With r2SCAN+rVV10, we obtain for a C atom (bonded to 3 H and O; C-O 1.40 Å) of intact adsorbed Al(OMe)3 on bare (111)-oriented copper surface (coverage = 1.14/nm2) a distance from C to its nearest bonded H neighbour of 1.09 Å, a maximum C–H bond length of 1.10 Å and a perpendicular height above the outermost heavy atom of the adsorbate-free substrate of 3.6 Å.